Computed values

N occupying the oxygen site in underdense a-InGaZnO₄ (ρ = 4.75 g cm⁻³), at an O site originally bonded to Ga at 1.84 Å, Ga at 2.02 Å, In at 2.25 Å, Zn at 2.35 Å | HISS (remark: a learned potential made the glass; not checked against measurements, and a related check on crystals missed; one site in one model) | reaction energy of filling the O vacancy (negative if favourable) (from ½N2, charge 0 when empty and -1 when filled, Fermi level at the conduction band minimum): -0.89 eV